Simulation summary

Within r2SCAN+rVV10, the (110) surface of antiperovskite SnY$_{3}$C is found to have a specific surface energy of 1.49 J/m^2.
Within r2SCAN+rVV10, PtC2O4N3H8Cl2 (P-1) is found to have a net spin moment of 0.00 Bohr magnetons per atom.
Within the study of a defect (r2SCAN+rVV10, against HSE06's band edges), interstitial O ($\mathrm{O_{i}}$) in CdMg$_{2}$Se$_{3}$ (Cc, No. 9) is found to have a defect formation energy E$_{f}$ (E$_{F}$ at midgap, most favorable chemical potentials) of 2.33 eV and an interstitial E$_{f}$ at E$_{F}$ = E$_{g}$/2 (elemental chemical potential) of -0.85 eV.
Within HSE06, Ga$_{5}$La$_{3}$O$_{12}$ (Ia$\bar{3}$d, No. 230) is found to have a calculated E$_{g}$ (direct) of 4.77 eV, a bandgap calculated with spin–orbit coupling (SOC) of 4.76 eV, a calculated density of 6.28 g/cm3 and an energy above the convex hull of competing phases of -10 meV/atom.
Within r²SCAN, M-type TaGdO$_{4}$ (face: (0 1 1)) is found to have a {011} Wulff area fraction of 18 %.
Within LDA, the (010) surface of In$_{2}$PdLa (Cmcm, No. 63) is found to have a specific surface energy of 0.99 J/m^2.
MnHgCl$_{4}$ (P2/m, No. 10) was studied in r2SCAN+rVV10, where its max. atomic moment equals 4.46 μ_B, its magnetisation μ$_{0M}$ equals 0.00 T and its energetic preference for ferromagnetism over the lowest-lying alternative ordering equals -2 meV per magnetic atom.
Within HSE06, GaInAg$_{2}$S$_{4}$ (I$\bar{4}$, No. 82) is found to have a calculated band gap of 1.85 eV.